Computed values

Within OFR2, Hf$_2$VNbN$_4$ [P3m1] is found to have a calculated band gap of 0.0 eV.

Cu$_2$InBSe$_4$ [I-4] was studied in HSEsol, where its calculated band gap equals 1.8 eV.

Within r²SCAN, AlB$_4$N$_5$ [Imm2] (remark: doubtful) is found to have a hole mass (harmonic mean over directions) of 0.745 m_e.

Cu2HfS3 [C2/m] was studied in HSE06, where its lattice constant a equals 18.34 Å, its lattice constant b equals 3.747 Å, its lattice constant c equals 6.741 Å, its density equals 5.789 g/cm³, its mean distance to the nearest neighbour equals 2.292 Å and its β of the conventional cell equals 95.67 °.

Within LDA, palladium(II) selenide (PdSe) [P4$_2$/mmc] (at 3 GPa) is found to have a density of states within about 0.2 eV of the Fermi level of 0.285 states/eV per atom and a mean Fermi velocity of 2.910 10⁵ m/s.

CuInGeTe$_3$Se [P1] was studied in PET-OMAD-S (machine-learned potential), where its bulk modulus equals 33 GPa.

MgZnO2 [Pmmn] (+1.5% biaxial strain in the (100) plane) was studied in PET-OMat-S (machine-learned potential), where its energy relative to the unstrained cell equals 4.290 meV/atom and its mean in-plane stress, positive in tension equals 4.608 GPa.

Within r²SCAN, CdTl$_2$Cl$_2$ [I4/mmm] is found to have a density of 5.413 g/cm³, a mean distance to the nearest neighbour of 3.226 Å, a lattice constant a of 5.212 Å, a lattice constant c of 13.38 Å and a mean distance from the Cd site to its 16 nearest neighbours of 4.183 Å.

Within r2SCAN+rVV10, Ni2CuZn4 [I4/mmm] is found to have a density of states within about 0.2 eV of the Fermi level of 0.313 states/eV per atom.

Within r2SCAN+D3(BJ), Se$_2$Br [C2/m] is found to have a lowest optical phonon at the zone centre (negative if imaginary) of -59.48 cm⁻¹.

Ta$_2$PtPd [Cmmm] was studied in BLYP, where its density of states within about 0.2 eV of the Fermi level equals 0.752 states/eV per atom and its mean Fermi velocity equals 4.922 10⁵ m/s.

Within MS0, BAl$_3$N$_2$P$_2$ [P3m1] is found to have a calculated band gap of 0.0 eV.

Within LDA, RbCsS [F-43m] (remark: without LO-TO splitting) is found to have a highest zone-center phonon of 170 cm-1.

Within GFN1-xTB (tight binding), Cu$_2$HgBr$_2$I$_2$ [P1] (remark: without LO-TO splitting) is found to have a highest zone-center phonon of 187 cm-1.

In$_2$Al$_4$N$_3$P$_3$ [Cm] was studied in TPSS (remark: doubtful: it includes the strain energy of another functional's geometry), where its formation energy equals -0.6 eV/atom.

In4BSb5 [R3m] was studied in PET-OMat-S (machine-learned potential), where its volume equals 33 Å³/atom.